{"formula": "Ta4Nb", "sg": "I4/m", "case": "(001) surface, 8.2 Å film", "xc": "HISS", "remark": "doubtful: it includes the strain energy of another functional's geometry", "γ_surf [J m-2]": 2.70}
{"formula": "Ru₂Al₃", "sg": "I4/mmm", "case": "lithium substitutional on aluminum (next to 6 Al and 8 Ru), site fraction 1/15", "xc": "DFT-r2SCAN", "cell parameter a [Å]": 3.087, "unit cell dimension c [Å]": 14.18, "average distance from the dopant site to its 14 nearest neighbors [Å]": 2.786, "ΔV_atom/V_atom [%]": -0.054}
{"formula": "HfZrMoN3", "sg": "P63mc", "case": "neutral N vacancy (next to 3 Hf and 3 Zr), 48-atom cell, from the pure elements", "xc": "DFT-r2SCAN", "remark": "doubtful", "energy of formation [eV]": 3.85}
{"formula": "Hf₃VC₄", "sg": "Pm-3m", "case": "neutral carbon-site vacancy (next to 6 Hf), 32-site supercell, all Δμ = 0 relative to the elemental phases", "xc": "DFT-r2SCAN", "energy of formation [eV]": 2.11}
{"formula": "B2 ruthenium aluminide", "case": "palladium substitutional on ruthenium, site fraction 1/16", "xc": "DFT-PBEsol", "DOS near E_F (about ±0.4 eV) [states/eV per atom]": 0.720}
{"formula": "Mg2CdZnS4", "sg": "Cm", "case": "(010) surface, 8.0 Å film", "xc": "DFT (LDA)", "valence band maximum below the vacuum level [eV]": 6.57}
{"formula": "Sr6IrRh", "sg": "Amm2", "case": "neutral Sr vacancy (site 1 of 4), 24-atom cell, from the pure elements", "xc": "DFT-r2SCAN", "energy of formation [eV]": 1.86}
{"formula": "MgHfTiAg", "sg": "Cmm2", "xc": "TM", "average volume per atom [Å³ per atom]": 18.9}
{"formula": "Zr₂NiAu₃Al₂", "sg": "P3m1", "case": "neutral aluminum antisite on the nickel site, 32-site supercell, all Δμ = 0 relative to the elemental phases", "xc": "SevenNet-0 (machine-learned potential)", "energy of formation [eV]": 0.11}
{"formula": "MnP-type iron arsenide", "sg": "Pnma", "xc": "DFT (LDA)", "remark": "not the ground state", "magnetic moment per atom [μB per atom]": 0.25}
{"formula": "Co₃PdNi₂", "sg": "P-6m2", "case": "(11-20)-oriented surface, d_slab = 5.1 Å", "xc": "DFT-PBEsol", "γ_surf [J m-2]": 2.48}
{"formula": "CdI2-type nickel dioxide", "case": "tin substitutional on nickel, site fraction 1/9", "xc": "r²SCAN+D3(BJ)", "remark": "doubtful", "unit cell dimension c [Å]": 4.465}